First-principles data

W3S2Se4 in P3m1, +1.5% uniaxial strain along [11-20] by HSE06+D3 → volume 20.2 Å3/atom
Ta3NbMo2 in I4/mmm, I4/mmm order with 67% unlike pairs by r2SCAN meta-GGA → volume 17.1 Å3/atom